First-principles data

With HSE06 hybrid DFT, we obtain for tetragonal CsBrF4 in I4/mcm, No. 140 a heat of formation of -1.64 eV atom⁻¹. With r2SCAN meta-GGA, we obtain for TeO2 in P41212 a heat of formation of -1.06 eV atom⁻¹. Experimentally, it has a formation enthalpy of -324.8 kJ/mol. With r2SCAN+rVV10, we obtain for rhombohedral Y2CaTe4 in R-3m, No. 166 a heat of formation of -1.70 eV atom⁻¹. With DFT (PBE), we obtain for hexagonal LaNaAsH in P-6m2, No. 187 a heat of formation of -0.70 eV atom⁻¹. With r2SCAN meta-GGA, we obtain for hexagonal Pd3Ti3Si2As in P-62m, No. 189 a heat of formation of -0.82 eV atom⁻¹. With r2SCAN meta-GGA, we obtain for monoclinic ReWB in C2/m, No. 12 a heat of formation of -0.18 eV atom⁻¹. Calculations on CsRb2KS4 in P31m with r2SCAN+rVV10 yield a heat of formation of -1.12 eV atom⁻¹. With r2SCAN meta-GGA, we obtain for hexagonal CuLuTe2 in P63mc, No. 186 a heat of formation of -0.96 eV atom⁻¹. Calculations on CsNpO4 in P4/nmm with r2SCAN meta-GGA yield a heat of formation of -2.48 eV atom⁻¹. Calculations on tetragonal Li4GeS4 in I-42m, No. 121 with r2SCAN meta-GGA yield a heat of formation of -1.14 eV atom⁻¹. With r2SCAN meta-GGA, we obtain for KIF6 in R-3 a heat of formation of -2.02 eV atom⁻¹. With r2SCAN+rVV10, we obtain for tetragonal Mn2KAsTe in I4mm, No. 107 a heat of formation of -0.75 eV atom⁻¹.